crystal, space group, system, method, result
WMo3Se8, P-6m2, -, GW (G₀W₀@r2SCAN), "calculated smallest direct gap 1.72 eV; VBM quasiparticle weight Z 0.75; Z_CBM 0.76; calculated fundamental gap including spin–orbit effects 1.26 eV; calculated direct gap Eg,dir with spin-orbit coupling included 1.47 eV"
Sr2Rh5B2, R-3m, -, r²SCAN, "optical dielectric constant (real part, 633 nm) -3.8; imaginary relative permittivity (2nk) at 633 nm 14"
C12H12Cu3N8, P-1, -, r2SCAN+rVV10, shear modulus G 13.6 GPa; elastic modulus 34.0 GPa; Poisson's ratio σ 0.25; crystallographic density Dx 2.25 g/cc; bulk modulus (K) 15.4 GPa; AU 7.4
K5BiO5, C2, -, r2SCAN shifted to the HSE06 gap, refractive index n along [010] at λ = 589 nm 1.77; refractive index n at 22° from [100] (λ = 589 nm) 1.87; index of refraction at 589 nm for light polarized 42° from the c-axis 1.91
Sc2MgInC, P4/mmm, -, r²SCAN, "Sc 3d PDOS per atom integrated over occupied states 1.8; scandium 3d band centre (filled states only, Fermi level at zero) -1.88 eV; In 5s PDOS per atom integrated over occupied states 1.4; indium 5s band centre (filled states only, Fermi level at zero) -5.67 eV; In 5p PDOS per atom integrated over occupied states 2.9; indium 5p band centre (filled states only, Fermi level at zero) -1.62 eV"
YSn3S6, P2_1/m, -, r²SCAN, ΔHf -0.88 eV/atom
Nb2Pt9Cu, P4/mmm, -, r²SCAN, elastic stiffness C11 352 GPa; elastic stiffness C12 205 GPa; elastic stiffness C13 212 GPa; elastic stiffness C33 342 GPa; elastic stiffness C44 128 GPa; elastic stiffness C66 116 GPa
C20H8Br2O2, P2_1/c, -, r2SCAN+rVV10, VB1–VB2 splitting 0.00 eV
MgNiF4, Cmmm, -, r2SCAN+U, shear modulus G 49.1 GPa; elastic modulus 129 GPa; Poisson's ratio σ 0.31; crystallographic density Dx 4.00 g/cc; bulk modulus (K) 114 GPa; AU 1.7
Y3AuZn3, Imm2, -, r²SCAN, "Y 4d PDOS per atom integrated over occupied states 2.3; yttrium 4d band centre (filled states only, Fermi level at zero) -1.74 eV; Au 5d PDOS per atom integrated over occupied states 9.6; gold 5d band centre (filled states only, Fermi level at zero) -5.14 eV; Zn 3d PDOS per atom integrated over occupied states 9.9; zinc 3d band centre (filled states only, Fermi level at zero) -7.27 eV"
Ti3TaMn2, P4/mmm, -, r²SCAN, CIE 1976 lightness 77; CIELAB a* 1; CIELAB yellow-blue coordinate b* -1; C* 2
FeCo5Ni2, I4/mmm, -, r²SCAN, elastic stiffness C11 247 GPa; elastic stiffness C12 213 GPa; elastic stiffness C13 166 GPa; elastic stiffness C33 269 GPa; elastic stiffness C44 123 GPa; elastic stiffness C66 134 GPa
Y5ZrAg4, P4/mmm, -, r²SCAN, volume 24.7 Å3/atom
BF3, P2_1/c, -, r2SCAN+rVV10, elastic stiffness C46 2.3 GPa
RhPt3In, Cmcm, -, r²SCAN, closest Pt–In contact distance 2.78 Å; first-neighbor distance r(Pt–Pt) 2.79 Å; closest Rh–Pt contact distance 2.79 Å
Na2CuMnBr6, P1, -, r2SCAN+U+rVV10 shifted to the HSE06 gap, calculated absorption onset energy minus bandgap 0.05 eV; direct absorption onset at α = 10 μm⁻¹ 2.74 eV; 589 nm absorption coefficient due to k-conserving transitions 8.9 per μm; photovoltaic efficiency limit of a 0.5 μm film from direct optical transitions 25.1 %
NH4VO2(HPO4), Pca2_1, -, r2SCAN+rVV10, bulk modulus 38 GPa
γ-Y2Si2O7, -, -, r²SCAN, Y 4d PDOS per atom integrated over occupied states 1.1; occupied Y 4d band centre relative to the VBM -2.67 eV; Si 3p PDOS per atom integrated over occupied states 0.9; occupied Si 3p band centre relative to the VBM -3.85 eV; O 2p PDOS per atom integrated over occupied states 5.1; occupied O 2p band centre relative to the VBM -2.17 eV
Sc3Mg2Cu2, Cmmm, -, r²SCAN, ΘCW 62 K
Sr16Ti8O31, P-1, -, r2SCAN+U, "Ti 3d PDOS per atom integrated over occupied states 2.0; titanium 3d band centre (filled states only, Fermi level at zero) -5.81 eV; O 2p PDOS per atom integrated over occupied states 5.2; oxygen 2p band centre (filled states only, Fermi level at zero) -4.83 eV"
TbErCu2O4, P-3m1, -, r2SCAN shifted to the HSE06 gap, ordinary refractive index at 589 nm 2.21; c-axis refractive index at 589 nm 2.02
La3Ir5Al6, Pmmn, -, r²SCAN, DOS at the Fermi level (SOC included) 0.51 per eV per atom; cohesion energy calculated with SO coupling 5.51 eV/atom
C8H12I2, C2/c, -, r2SCAN+rVV10, shear modulus G 4.7 GPa; elastic modulus 12.1 GPa; Poisson's ratio σ 0.27; crystallographic density Dx 2.36 g/cc; bulk modulus (K) 8.7 GPa; AU 1.7
Mg3Co2O7, Cmc21, -, r2SCAN+U, μ_0M_s 0.21 T
Au6Al2Sn, C2/m, Mössbauer signal from 119Sn nuclei, r²SCAN, isomeric shift of Sn referred to CaSnO3 or SnO2 2.14 mm/s; Sn quadrupole splitting -1.39 mm/s; electric field gradient Vzz at Sn 16.7 ×10²¹ V/m²; quadrupole asymmetry parameter for tin 0.00
Pu2ClF4, R-3m, -, r²SCAN, DOS at the Fermi level (SOC included) 1.26 per eV per atom
HfZr2Pt, Imm2, -, r²SCAN, volume 20.1 Å3/atom
C9H16B9CoP2, P-1, -, r2SCAN+rVV10, shear modulus G 6.0 GPa; elastic modulus 15.3 GPa; Poisson's ratio σ 0.27; crystallographic density Dx 1.59 g/cc; bulk modulus (K) 11.0 GPa; AU 0.72
BaAgCuF6, C2, -, r2SCAN+U, electric field gradient Vzz at Cu -22.1 ×10²¹ V/m²; quadrupole asymmetry parameter for copper 0.07; magnitude of e²qQ/h at the Cu site 117 MHz; highest nuclear quadrupole resonance frequency of copper 58.7 MHz
Ba5SnS6, C2/m, -, r2SCAN+rVV10, elastic stiffness C46 13.5 GPa
RbNa2As, Pmmn, -, r2SCAN+SOC, VB spin splitting 0.00 meV; VB spin-splitting coefficient α 0.00 eV Å; spin-splitting energy ΔE (CB) 0.00 meV; spin-splitting coefficient α for conduction electrons 0.00 eV Å
SrAl2Te4, Cccm, -, HSE, calculated band gap 2.22 eV